Computed values

compound & space group & case & theory & average volume per atom [A^3/atom] \\
\hline
Mo$_3$InSe$_3$ & P6$_3$/m & -3% biaxial strain in the (0001) plane & PBEsol & 20 \\
TaNbO$_5$ & Cmcm & at 4 GPa & rSCAN & 18 \\
CdZnO2 & Cm & - & PBE & 14 \\
SnSi$_2$Ge$_3$ & Cc & - & PET-OMat-S (machine-learned potential) & 24 \\
SiGe & P6$_3$mc & -3% biaxial strain in the (0001) plane & PET-OMat-S (machine-learned potential) & 21 \\
HfZr$_2$TiO$_8$ & P2/m & +1% biaxial strain in the (001) plane & PBEsol & 12 \\
TiNiGe$_2$Si$_2$ & C2 & at 20 GPa & PET-OMat-S (machine-learned potential) & 13 \\
B2 cobalt aluminide & Pm-3m & -0.5% biaxial strain in the (001) plane & LDA & 11 \\